First-principles data

## GaAu₃Mg₄ (space group P4/mmm), (1 1 0) surface plane, film 11.6 angstroms in thickness
r²SCAN results
E_surf: 0.83 J/m²

## ScNb2Si2 (space group P4/mbm), (100) surface, 13.7 Å film
r²SCAN+D3(BJ)-ATM results
E_surf: 2.94 J/m²

## CaScSe2 (space group P4/nmm), (100) surface, 6.0 Å film
vdW-DF3-opt2 results
remark: doubtful: it includes the strain energy of another functional's geometry
E_surf: 1.00 J/m²

## Cu₂Ag₇ (space group P-1), (0 0 1) surface plane, film 12.0 angstroms in thickness
EAM (force field) results
E_surf: 1.33 J/m²

## SrPd2GaSi (space group P4/nmm), (100) surface, 4.3 Å film
GGA-PBEsol results
E_surf: 1.03 J/m²

## LuSeO₃F (space group P2₁/m), (0 1 0) surface plane, film 13.8 angstroms in thickness
r²SCAN results
E_surf: 0.50 J/m²

## Mg₂BaGe₂ (space group I4/mmm), (1 0 0) surface plane, film 6.9 angstroms in thickness
GGA-PBEsol results
E_surf: 0.95 J/m²

## Nb8Rh (space group I4/mmm), (110) surface, 6.8 Å film
TM results
remark: doubtful: it includes the strain energy of another functional's geometry
E_surf: 2.89 J/m²

## ZnPd₂Ta (space group P4/mmm), (1 1 0) surface plane, film 8.0 angstroms in thickness
r²SCAN results
E_surf: 2.07 J/m²

## AgPd₂Ca₃ (space group P4/mmm), (1 1 0) surface plane, film 10.0 angstroms in thickness
PET-OMat-S (machine-learned potential) results
E_surf: 0.58 J/m²

## ordered PdSe₀.₅S₁.₅ (space group P2₁), (1 0 0) surface plane, film 11.5 angstroms in thickness
rev-vdW-DF2 results
E_surf: 0.75 J/m²

## Ni₂SrF₆ (space group P-31m), (11-20) surface plane, film 10.4 angstroms in thickness
r²SCAN results
E_surf: 0.74 J/m²

## Sn₂Ir₂Ce (space group P4/nmm), (1 0 0) surface plane, film 8.8 angstroms in thickness
GGA-PBEsol results
E_surf: 0.99 J/m²

## InNi₂Zr₂ (space group Cmmm), (1 1 0) surface plane, film 11.3 angstroms in thickness
WC results
remark: doubtful: it includes the strain energy of another functional's geometry
E_surf: 2.21 J/m²

## La₂NBi (space group P4/nmm), (1 0 0) surface plane, film 9.5 angstroms in thickness
BEEF-vdW results
remark: doubtful: it includes the strain energy of another functional's geometry
E_surf: 0.77 J/m²

## ordered In₀.₇₅Ga₀.₂₅Te (space group R-3m), (11-20) surface plane, film 6.4 angstroms in thickness
GGA-PBEsol results
E_surf: 0.41 J/m²